Simulation summary

Crystal; Space group; Case; Method; Result
tetragonal La2Zn2AsSbO2; P4mm, #99; (001) biaxial strain, ε = +2.4%; DFT-r2SCAN; "energy relative to the unstrained structure 10.52 meV per atom; average in-plane normal stress (+ tensile, − compressive) 3.358 GPa"
cubic Rb3TeF; Pm-3m, #221; (001) biaxial strain, ε = +3%; PET-OMAD-S (machine-learned potential); "energy relative to the unstrained structure 7.109 meV per atom; average in-plane normal stress (+ tensile, − compressive) 1.184 GPa"
monoclinic Ag5Sn; C2, #5; (100) biaxial strain, ε = -2%; PET-MAD-S 1.6 (machine-learned potential); "energy relative to the unstrained structure 5.061 meV per atom; average in-plane normal stress (+ tensile, − compressive) -2.279 GPa"
orthorhombic magnesium orthovanadate; Cmce, #64; (001) biaxial strain, ε = +0.5%; PET-MAD-S 1.6+D3(BJ) (machine-learned potential); "energy relative to the unstrained structure 0.370 meV per atom; average in-plane normal stress (+ tensile, − compressive) 1.098 GPa"
tetragonal CdZn2STe2; I-4m2, #119; uniaxial [001] strain of -1.5%; Stillinger-Weber (force field); "energy relative to the unstrained structure 0.899 meV per atom; uniaxial stress σ (positive in tension) -0.704 GPa"
orthorhombic In2Al2NP3; Amm2, #38; (001) biaxial strain, ε = -4.5%; MACE-MPA-0+D3(BJ) (machine-learned potential); "energy relative to the unstrained structure 22.09 meV per atom; average in-plane normal stress (+ tensile, − compressive) -4.012 GPa"
cubic zinc telluride; F-43m, #216; uniaxial [111] strain of +1.5%; DFT-r2SCAN; "energy relative to the unstrained structure 1.644 meV per atom; uniaxial stress σ (positive in tension) 1.228 GPa"
β-PbO2; P42/mnm; +1% biaxial strain in the (110) plane; DFT-r2SCAN; "energy relative to the unstrained structure 3.282 meV per atom; average in-plane normal stress (+ tensile, − compressive) 3.644 GPa"
orthorhombic In5NP3As; Imm2, #44; uniaxial [100] strain of -1%; SevenNet-l3i5 (machine-learned potential); "energy relative to the unstrained structure 0.636 meV per atom; uniaxial stress σ (positive in tension) -0.828 GPa"
rhombohedral Ga2NP; R3m, #160; biaxially strained by +3% in the (0001) plane, cell otherwise fixed; DFT-r2SCAN; "energy relative to the unstrained structure 22.16 meV per atom; average in-plane normal stress (+ tensile, − compressive) 7.099 GPa"
stannite Cu2HgSnSe4; I-42m, #121; uniaxial [110] strain of +1%; SevenNet-l3i5+D3(BJ) (machine-learned potential); "energy relative to the unstrained structure 0.350 meV per atom; uniaxial stress σ (positive in tension) 0.464 GPa"
orthorhombic SrCaCdAsSb; Cmc21, #36; uniaxial [100] strain of +1%; MACE-MPA-0 (machine-learned potential); "energy relative to the unstrained structure 0.553 meV per atom; uniaxial stress σ (positive in tension) 0.599 GPa"